Calculated properties

triclinic Ba₃Ti₃O₈ (space group P1̄) by r2SCAN+U => calculated band gap E_g 0.36 eV
hexagonal Ti₃Co₂Ga₃ (space group P6̄2m) by r2SCAN => incompressibility 145 GPa
tetragonal Ga₂SiSe (space group I4̄2d) by r2SCAN+rVV10 => volume 22.9 A^3/atom
hexagonal LaIrSn (space group P6̄2m), (202̄1) face by r2SCAN => specific surface energy 1.11 J/m²
2H-SnS₂ by AFQMC on cohesion (with the RPA's size correction) => E_coh (AFQMC) 3.652 eV per atom, proportion of the cohesion energy arising from correlation effects 52 % [expt.: cohesive energy = 3.49 eV per atom (heats of formation)]
matlockite-type CaHBr by HSE06 => calculated minimum direct band gap 5.19 eV
Cr2GaC MAX phase (space group P63/mmc), no spin by r2SCAN => calculated density 7.08 g/cm³, atomization energy per atom 4.37 eV per atom, total density of states (TDOS) at E_F 0.693 per eV per atom [expt.: Cr2GaC (P63/mmc): density = 6.81 g/cm³ (theoretical density from lattice parameters)]
tetragonal MnFeCo₂ (space group P4/mmm) by r2SCAN => G 125 GPa, Young's modulus E 311 GPa
triclinic Li₄V₃OF₁₁ (space group P1) by r2SCAN+U => largest atomic magnetic moment 1.58 Bohr magnetons, spontaneous magnetization 0.00 T, lowest energy among non-FM spin configurations, referenced to FM -2 meV per magnetic atom
monoclinic PtIn (space group C2/m), (101̄) face by r2SCAN => electron work function 4.56 eV
CdMn2O4 (space group I41/amd) by r2SCAN => largest atomic magnetic moment 3.25 Bohr magnetons, spontaneous magnetization 0.00 T, lowest energy among non-FM spin configurations, referenced to FM -61 meV per magnetic atom
orthorhombic Sc₂Se₃ (space group Fddd), (001) face by r2SCAN+rVV10 => specific surface energy 0.63 J/m²
tetragonal HgBeSe₂ (space group I4̄2d) by HSE06 => calculated minimum direct band gap 1.90 eV
LiBH3 (space group C2/m) by r2SCAN+rVV10 => total magnetic moment per atom 0.00 Bohr magnetons per atom
cubic Zn₃BeSe₄ (space group P4̄3m) by HSE06 => calculated band gap E_g 3.05 eV
Y2(SeO3)2(SeO4) (space group C2/c) by GW (G0W0 from r2SCAN) => calculated band gap E_g 7.12 eV